DFT results

formula, symmetry, theory, result
MgAu5, C2/m, r2SCAN meta-GGA, electric field gradient V_zz at Mg -0.31 ×10²¹ V/m²; quadrupole asymmetry parameter for magnesium 0.64; absolute value of eQV_zz/h at the magnesium nucleus 1.47 MHz; highest Mg NQR frequency 0.412 MHz
NaO2, Pbca, r2SCAN meta-GGA, mean atoms-in-molecules (AIM) basin volume for Na 8.1 Å^3; mean atoms-in-molecules (AIM) basin volume for O 15.0 Å^3